* ZnB2O4 [C2/c]: HISS lowest q = 0 optical phonon frequency ν$_{opt}$ (minus sign if imaginary) 132.6 cm^-1
* BeCu$_{2}$BrCl$_{3}$ [#8], -2.4% biaxial strain in the (010) plane, other dimensions held: PET-OMat-S (machine-learned potential) lowest q = 0 optical phonon frequency ν$_{opt}$ (minus sign if imaginary) 49.32 cm^-1
* BaCaAs$_{2}$ [#187], +2% uniaxial strain along [1-100], other dimensions held: PET-OMat-S+D3(BJ) (machine-learned potential) lowest q = 0 optical phonon frequency ν$_{opt}$ (minus sign if imaginary) 77.72 cm^-1
* rhombohedral CuFeO$_{2}$: r2SCAN lowest q = 0 optical phonon frequency ν$_{opt}$ (minus sign if imaginary) 127.1 cm^-1
* InSbS$_{3}$ [#36], on the lattice of InAsS3: rVV10 lowest q = 0 optical phonon frequency ν$_{opt}$ (minus sign if imaginary) 38.39 cm^-1
* Ba3SiO [Imma]: PBEsol lowest q = 0 optical phonon frequency ν$_{opt}$ (minus sign if imaginary) 14.56 cm^-1
* Fr2AsIBr4 [I4mm]: PBEsol lowest q = 0 optical phonon frequency ν$_{opt}$ (minus sign if imaginary) 26.60 cm^-1, average ε$_{∞}$ 3.781, static refractive index n(0) averaged over directions 1.944, birefringence (n$_{e}$ − n$_{o}$) -0.135
* CuBS$_{2}$ [#122], +2.25% biaxial strain in the (100) plane: r2SCAN+D3(BJ)-ATM lowest q = 0 optical phonon frequency ν$_{opt}$ (minus sign if imaginary) 101.7 cm^-1, average ε$_{∞}$ 7.815, static refractive index n(0) averaged over directions 2.796